Compound  Case  Functional  Remark  Result
potassium interstitial in amorphous Cu₅₀Zr₅₀  relaxed from the largest voids, mean over sites  DFT-r2SCAN  this method missed its lab check; a learned potential made the glass; single hops understate the barrier to diffusion  lowest single-hop migration barrier 0.94 eV
an extra B atom in amorphous Mo2C  relaxed from the largest voids, mean over sites  RPBE on r2SCAN geometries  the same calculation in r2SCAN missed its lab check; a learned potential made the glass; single hops understate the barrier to diffusion  lowest single-hop migration barrier 0.74 eV; solution energy at the easiest hop's saddle against bulk B 0.62 eV